DFT results

| Compound | Space group | System | Theory | Result |
|---|---|---|---|---|
| Ba2SH2 | P-3m1, #164 | As substitutional on S, 1 out of 6 | HSE | net spin moment of the cell 1 μB |
| ZnTlCl3 | Cc, #9 | neutral Cl vacancy defect (site 1 of 3), 30-atom host supercell | r²SCAN | net spin moment of the cell 1 μB; largest spin moment on one atom 0.183 μB |